DFT results

delafossite CuInO<sub>2</sub>(10-10), 5.7 Å thick
functional: DFT (PBEsol)
mean distance to the closest neighbouring atom: 1.870 angstrom
extent of the slab's atomic coordinates along the surface normal: 5.179 angstrom
min. internuclear distance: 1.736 angstrom

chalcopyrite AgGaS2 (I-42d), (110) surface, 10.0 Å film
functional: rev-vdW-DF2
ionization energy: 6.14 eV